NiCo4Ge2 in R-3m (-1.5% biaxial strain in the (0001) plane) was studied in PBEsol+DMFT, where its largest long-lived d-shell local moment in the paramagnetic state equals 0.301 μ_B, its largest instantaneous d-shell magnetic moment equals 1.416 μ_B and its quasiparticle mass enhancement factor m*/m$_{b}$ equals 1.649.